Sr3PbSe4 in Pmmm by GAM → mean high-frequency relative permittivity 6.620, polarization-averaged long-wavelength refractive index 2.573
Na2LiRhH6 in P-3m1 by hybrid DFT (HSE06) → average electron effective mass 0.55 m_e
MoRh2Al in No. 139 by DFT (PBEsol) → B0 246 GPa
MoNiGe in No. 62 by MACE-MPA-0 (machine-learned potential) → VRH shear modulus G 64.74 GPa, isotropic Young's modulus in the Voigt–Reuss–Hill (VRH) scheme 176.0 GPa, Poisson's ratio (Hill) 0.359, longitudinal wave speed cL in a polycrystal 5.620 km/s, polycrystalline transverse sound velocity 2.633 km/s, elastic Debye temperature θD 370.9 K
RbLiZnF6 in No. 149 by DFT (LDA) (remark: doubtful: it includes the strain energy of another functional's geometry) → E_f -2.14 eV atom⁻¹
sodium metaantimonite in No. 15 by DD-RSH-CAM → calculated energy gap 3.29 eV
niobium metal in No. 70 by LAK → density of states N(E) averaged over approximately EF ± 0.2 eV 1.028 states/eV per atom, average electron speed at the Fermi level 5.883 10⁵ m/s
Sc2CuAgSe4 in No. 8, 1.5 GPa by HISS → calculated direct band gap 2.195 eV
PtAlSi in No. 216 by PET-MAD-S 1.6 (machine-learned potential) → B0 154 GPa
Sc2ZnGeN4 in No. 82, ε_biax = +2.4% in the (110) plane by DFT (PBEsol) → average volume per atom 13.0 A^3/atom
Hf2GaBi3 in No. 115 by WC → average volume per atom 23.9 A^3/atom
Ca5NbO6 in No. 12, under uniaxial strain of -1.2% in the [100] direction by DFT (r2SCAN) → average volume per atom 12.9 A^3/atom
NiSn in No. 59 by SCAN+rVV10 → density of states N(E) averaged over approximately EF ± 0.2 eV 0.371 states/eV per atom, average electron speed at the Fermi level 5.843 10⁵ m/s
Cs2PtS2 in No. 71 by DFT (r2SCAN) → low-frequency dielectric constant 9.0
BaCdSe2 in No. 194 by DFT (PBEsol) → elastic Debye temperature θD 186.2 K
Al3N2As in No. 156 by vdW-DF3-opt2 → average volume per atom 14.0 A^3/atom